Task: estimate the AM05 result for LiBeAs (space group P63mc).
Answer: heat of formation -0.44 eV per atom

Task: estimate the SCAN result for TiW2NbSi4 (space group Pmm2) (remark: doubtful: it includes the strain energy of another functional's geometry).
Answer: heat of formation -0.18 eV per atom